interstitial H in amorphous In-Ga oxide (In:Ga = 2:1), 180-atom sample no. 3 / HSE06 (relaxed in HSE06) (remark: a learned potential made the glass; not checked against measurements; the RPA puts such levels lower in energy) / position of the (+1/-1) defect level below the bottom of the conduction band (energetically most favourable site for each charge, hydride centres only at -1) -1.20 eV / CTL (+1/-1) depth from the CBM, most stable site at each charge -0.81 eV
amorphous In-Ga-Zn-O (In:Ga:Zn = 10:1:1), In atom (neighbours O at 2.11, 2.16, 2.17, 2.17 and 2.23 Å; H at 2.00 Å; nearest metal In at 3.19 Å; 2.0 Å from the defect) at an O vacancy holding two H (charge 0; as two H on metals; the missing O was bonded to 4 In; nearest metals In at 2.1 Å, In at 2.2 Å, In at 2.3 Å, In at 2.3 Å and In at 3.4 Å) / r²SCAN ΔSCF (remark: not checked against measurements; a learned potential made the glass) / core-electron binding energy shift ΔCEBE of In 3d from the In mean in the defect-free film 0.05 eV
RuCpEt(CO)2 adsorbed on diamond(100)-(2×1), with one H on each dimer atom, coverage 0.99 per nm², intact / ωB97M-V//r²SCAN+rVV10 (remark: not checked against measurements) / adsorption energy, defined as E(adsorbate/surface) − E(surface) − E(free adsorbate) -0.73 eV
surface reaction Mo(C$_2$H$_5$)F$_5$(ads) + H(ads) → MoF$_5$(ads) + C$_2$H$_6$(ads) on Mo(110) / harmonic transition-state theory on rev-vdW-DF2 (remark: this method missed its lab check on barriers; only an estimate, as no saddle converged; a reactant or product has no intact minimum) / base-10 logarithm of the per-site reverse rate constant in s⁻¹ at 300 °C and unit coverages -5.2